Computed values

DFT-r2SCAN run on TaFeB3 (Cmcm) finished: log moment slope with log volume = 3.68, hydrostatic bulk modulus = 267 GPa